{"formula": "Mo₂S", "sg": "P4/nmm", "xc": "r2SCAN+rVV10", "theoretical E_g [eV]": 0.00}
{"formula": "cubic perovskite barium lithium hydride", "xc": "G0W0 with spin-orbit coupling", "theoretical E_g [eV]": 4.28}
{"formula": "YRh₂Zn₃", "sg": "Cmm2", "xc": "PBEsol", "theoretical E_g [eV]": 0.00}
{"formula": "SmBiV₂O₈", "sg": "I4₁32", "xc": "HSE06", "remark": "4f levels left out", "theoretical E_g [eV]": 4.00}
{"formula": "Ra₃Ga₃NbSi₂O₁₄", "sg": "P321", "xc": "r2SCAN", "theoretical E_g [eV]": 3.96}
{"formula": "LiBeSb", "sg": "P6₃mc", "xc": "HSE06", "theoretical E_g [eV]": 1.33}
{"formula": "švenekite (monocalcium arsenate)", "xc": "HSE06", "theoretical E_g [eV]": 6.10}
{"formula": "CsGaTe2", "sg": "C2/c", "xc": "HSE06", "theoretical E_g [eV]": 2.29}
{"formula": "Ga₅Si₉As₆", "sg": "P4̄m2", "xc": "r2SCAN", "theoretical E_g [eV]": 0.00}
{"formula": "PbTaSbO₆", "sg": "P312", "xc": "HSE06", "theoretical E_g [eV]": 3.14}
{"formula": "elpasolite Cs₂NaLuBr₆", "xc": "HSE06", "theoretical E_g [eV]": 5.65}
{"formula": "LaMgO(BO3)", "sg": "Pnma", "xc": "HSE06", "theoretical E_g [eV]": 6.35}
{"formula": "CaBe2BN3", "sg": "Amm2", "xc": "HSE06", "theoretical E_g [eV]": 3.13}
{"formula": "ZnBeBr₄", "sg": "I4̄", "xc": "HSE06", "theoretical E_g [eV]": 5.26}
{"formula": "Ir₃PtB", "sg": "P3m1", "xc": "r2SCAN", "theoretical E_g [eV]": 0.00}
{"formula": "RbNa2AlH6", "sg": "R3m", "xc": "HSE06", "theoretical E_g [eV]": 3.32}
{"formula": "K₂HfSe₃", "sg": "C2/m", "xc": "HSE06", "theoretical E_g [eV]": 2.83}
{"formula": "TlPbCl₃ (thallium lead trichloride)", "sg": "Cmcm", "xc": "DD-r2SCANH with spin-orbit coupling", "theoretical E_g [eV]": 3.95}
{"formula": "Na₂TlInBr₄", "sg": "Amm2", "xc": "HSE06", "theoretical E_g [eV]": 2.10}
{"formula": "dolomite-type SrSn(BO₃)₂", "xc": "HSE06", "theoretical E_g [eV]": 5.79}
{"formula": "LiWO₃(OH)", "sg": "P1̄", "xc": "HSE06", "theoretical E_g [eV]": 4.47}
{"formula": "HgSc2O4", "sg": "Fd-3m", "xc": "HSE06", "theoretical E_g [eV]": 2.98}
{"formula": "Cs₃CuGe₄", "sg": "Cmcm", "xc": "HSE06", "theoretical E_g [eV]": 0.61}
{"formula": "LaMgPd₂", "sg": "Fm3̄m", "xc": "r2SCAN+rVV10", "theoretical E_g [eV]": 0.00}
{"formula": "BaHf₂S₄", "sg": "P2/m", "xc": "r2SCAN", "theoretical E_g [eV]": 0.00}
{"formula": "BiSbI₆", "sg": "P312", "xc": "HSE06", "theoretical E_g [eV]": 2.53}
{"formula": "CsAuP", "sg": "Cmce", "xc": "r2SCAN+rVV10", "theoretical E_g [eV]": 1.02}
{"formula": "LaBi₃O₄S₂", "sg": "Pm", "xc": "HSE06", "theoretical E_g [eV]": 2.04}
{"formula": "BaIn₂Te₄", "sg": "Ama2", "xc": "HSE06", "theoretical E_g [eV]": 1.98}
{"formula": "Na₂TiSe₂S", "sg": "Imm2", "xc": "HSE06", "theoretical E_g [eV]": 2.18}
{"formula": "HgScF₃", "sg": "Pm3̄m", "xc": "HSE06", "theoretical E_g [eV]": 2.35}
{"formula": "CsBeF3", "sg": "Pm-3m", "xc": "r2SCAN", "theoretical E_g [eV]": 6.50}